We ran MACE-MPA-0+D3(BJ) (machine-learned potential) on Mg4Zn3O7 (space group R-3m) (R-3m order with 43% unlike pairs) and found that its energy relative to the R-3m ordering with 14% unlike pairs is -2.157 meV atom⁻¹.